Calculated properties

Calculations on a Siᵢ center in cubic Tb₆Mg₂₃ (Fm-3m) with r2SCAN meta-GGA (remark: 4f moments left out) yield an interstitial silicon binding energy of 2.40 eV, a V(host + one Si atom) − V(host) of 11.2 Å³ and a change in total magnetization of the cell upon insertion of one Si atom of 0.00 μ_B.